Calculated properties

r2SCAN run on tetragonal Pd5AgAs (P4/mmm) finished: shear modulus = 46.8 GPa, elastic modulus = 127 GPa, Poisson's coefficient ν = 0.36, density ρ = 10.6 g cm⁻³, bulk modulus under hydrostatic loading = 153 GPa, universal anisotropy = 0.34